{"formula": "Ni6In2BiSb", "sg": "No. 3", "case": "point defect V_Ni^× (next to 2 Bi, 3 In, 5 Ni and 1 Sb), 30 atoms/cell", "xc": "DFT (r2SCAN)", "DOS within ~0.4 eV of EF [states/eV per atom]": 0.572}
{"formula": "FeNi2Pt", "sg": "No. 123", "xc": "BLYP", "DOS within ~0.4 eV of EF [states/eV per atom]": 0.902, "spin polarization ratio near the Fermi energy [%]": -56.92, "largest local spin magnetic moment μ_spin [Bohr magnetons]": 2.928}
{"formula": "ordered Ge0.75Sn0.25", "sg": "No. 156", "case": "point defect Al_Ge (next to 1 Ge and 3 Sn), 1 of 27 replaced", "xc": "WC", "DOS within ~0.4 eV of EF [states/eV per atom]": 0.128}
{"formula": "La2Zn", "sg": "No. 140", "xc": "WC", "DOS within ~0.4 eV of EF [states/eV per atom]": 1.221}
{"formula": "ordered Hf0.25Ti0.75Si", "sg": "No. 6", "case": "point defect V_Si^× (site 4 of 4), 32 atoms/cell", "xc": "DFT (PBEsol)", "DOS within ~0.4 eV of EF [states/eV per atom]": 0.517}
{"formula": "TiCoNiSi6", "sg": "No. 156", "xc": "RPBE", "DOS within ~0.4 eV of EF [states/eV per atom]": 0.294}
{"formula": "copper germanide (Cu3Ge)", "sg": "No. 187", "case": "point defect Cu_Ge^×, 36 atoms/cell", "xc": "DFT (r2SCAN)", "remark": "doubtful", "DOS within ~0.4 eV of EF [states/eV per atom]": 0.301}
{"formula": "orthorhombic platinum silicide", "xc": "DFT (PBE)", "DOS within ~0.4 eV of EF [states/eV per atom]": 0.248}
{"formula": "ordered VSSe0.5Te0.5", "sg": "No. 156", "xc": "PBE+D3(BJ)", "DOS within ~0.4 eV of EF [states/eV per atom]": 0.625, "spin polarization ratio near the Fermi energy [%]": -24.90, "largest local spin magnetic moment μ_spin [Bohr magnetons]": 0.880}
{"formula": "TiWAl6", "sg": "No. 123", "case": "point defect Mo_W, 1 of 4 replaced", "xc": "DFT (r2SCAN)", "DOS within ~0.4 eV of EF [states/eV per atom]": 0.279}
{"formula": "Si2GeC", "sg": "P-4m2", "xc": "DFT (PBEsol)", "DOS within ~0.4 eV of EF [states/eV per atom]": 0.175}
{"formula": "ordered W0.5Mo0.5B2", "sg": "No. 160", "case": "point defect Se_B (site 2 of 4), 1 of 16 replaced", "xc": "DFT (PBEsol)", "DOS within ~0.4 eV of EF [states/eV per atom]": 0.254}